Calculated properties

Q: What does r²SCAN+rVV10 give for trigonal In4MgS7 in P-3m1?
A: The shear modulus μ is 8.9 GPa, the modulus of elasticity in tension is 25.1 GPa, the negative ratio of transverse to axial strain is 0.40, the density is 4.52 g/cm3, the bulk modulus B is 35.5 GPa and the universal elastic anisotropy (AU) is 26.